Simulation summary

r2SCAN+rVV10 predicts that C11H10N2O in Cc has a K/μ of 2.01, a speed of sound (longitudinal) of 3.89 km/s, a shear sound velocity of 2.13 km/s, an average sound velocity of 2.37 km/s, a Debye temperature of 345 K and an amorphous limit of the lattice thermal conductivity of 1.1 W/(m K).